* Cu₈Pd, (100) slab, ~12 Å thick ({110} of the parent cubic lattice): HSE06 hybrid DFT calculated band gap 0.00 eV
* orthorhombic Al₆Mn, bismuth on the aluminum site (site 2 of 3), 1 out of 24: r2SCAN meta-GGA length of lattice vector a 7.511 Å, lattice constant b 6.518 Å, unit-cell edge length c 8.847 Å, average of the 11 shortest interatomic distances from the doping site 2.925 Å, lattice volume change on a per-atom basis 3.520 %
* Co2Ni3Cu2 [I4mm]: PBEsol+DMFT largest long-lived d-shell local moment in the paramagnetic state 1.090 μ_B, highest instantaneous on-site magnetic moment of the d electrons 1.672 μ_B, quasiparticle mass renormalisation 2.486
* BaSr3Cu2Si4O14 [Cm]: MACE-MPA-0 (machine-learned potential) speed of sound (shear waves, polycrystal) 3.016 km/s, θ_D from elastic constants 409.5 K
* AlAg₂BS₄ [I4̄], gallium on the boron site, 1 out of 5: DFT-LDA calculated widest DOS gap near the Fermi level E_F 1.701 eV, calculated ε(lowest unoccupied) − ε(highest occupied) 1.701 eV
* CrBa₃N₃ [P6₃/m], oxygen on the nitrogen site, 1 out of 12: GGA-PBEsol substitutional energy -2.51 eV
* lithium cadmium borate [P6̄], gallium on the cadmium site, 1 out of 6: GGA-PBEsol substitutional energy 0.23 eV
* AlAg₅ [P3̄m1], (112̄0) surface plane, film thickness 8.7 Å: HSE06 hybrid DFT (remark: doubtful: it includes the strain energy of another functional's geometry) surface energy σ 0.93 J/m^2